We ran TASK on Si on N's site with added H near the interface of Si3N4 on the polar faces of GaN (3.9 Å deep in GaN, interface 1, Ga-face (0001) GaN/Si3N4) (remark: one site in one model; includes a wider rearrangement of the stack; its depth differs with its charge; the same calculation in HSE06 missed its lab check) and found that its ε(+4/+3) − E_VBM, GaN is 1.04 eV, its ε(+3/+2) − E_VBM, GaN is 1.24 eV, its ε(+2/+1) − E_VBM, GaN is 1.87 eV and its ε(+1/0) − E_VBM, GaN is 2.06 eV. We ran TASK on a near-interface Ga vacancy, SiO2 on (1-100) GaN (6.3 Å from interface 1 on the GaN side, site with 4 N neighbors) (remark: one site in one model; the same calculation in HSE06 missed its lab check) and found that its ε(0/-1) − E_VBM, GaN is 0.93 eV, its ε(-1/-2) − E_VBM, GaN is 1.35 eV and its ε(-2/-3) − E_VBM, GaN is 1.87 eV.